Simulation summary

With HSE06 on r²SCAN geometries, we obtain for a Zn atom (neighbours O at 1.92, 1.97 and 2.02 Å; nearest metal Zn at 2.79 Å; 2.13 Å from the defect) at an O vacancy (charge +1; the missing O was bonded to 1 In, 1 Ga and 2 Zn; nearest metals Ga at 1.8 Å, Zn at 2.1 Å, In at 2.3 Å, Zn at 2.7 Å and Ga at 3.5 Å) in InGaZnO4 quenched into the amorphous state at 270 K ps⁻¹ (remark: not checked against measurements; a learned potential made the glass; it may ionize in a larger cell; the isotropic part lacks core polarization; this form is never the stable one in HSE06) a ⁶⁷Zn isotropic hyperfine parameter A_iso of 138 MHz, a ⁶⁷Zn hyperfine coupling Axx (smallest-magnitude principal value) of 131 MHz, a ⁶⁷Zn hyperfine tensor eigenvalue of second-largest magnitude of 133 MHz and a ⁶⁷Zn hyperfine tensor eigenvalue of greatest magnitude of 151 MHz.